vacuum-separated HfO2 (101) slab containing 7 cation planes and constructed from the nonpolar orthorhombic structure (space group Pbcn), indexed on a 4.9 × 5.7 × 5.2 Å cell, bare by r2SCAN+rVV10 (remark: not checked against measurements) => surface stress f along the 5.71 Å cell axis (f > 0 for tension) 2.20 N/m, transverse surface stress (90° to the 5.71 Å cell axis, tensile > 0) 5.45 N/m, surface shear stress magnitude along the 5.71 Å cell vector 0.48 N/m